Computed values

| compound | method | result |
|---|---|---|
| orthorhombic distrontium silicide | DFT-r2SCAN | dimensionless Fröhlich coupling strength for electrons 0.516; electron polaron binding energy 13 meV; electron-polaron mass m$_{pol}$ 0.28 m0; hole–LO-phonon Fröhlich coupling α$_h$ 0.688; polaron binding energy E$_p$ (holes) 18 meV; hole polaron effective mass 0.44 m0 |
| B1 magnesium telluride | r²SCAN+rVV10 and r²SCAN | dimensionless Fröhlich coupling strength for electrons 0.885; electron polaron binding energy 29 meV; electron-polaron mass m$_{pol}$ 0.28 m0; hole–LO-phonon Fröhlich coupling α$_h$ 1.76; polaron binding energy E$_p$ (holes) 58 meV; ⟨ħω_LO⟩ 32 meV |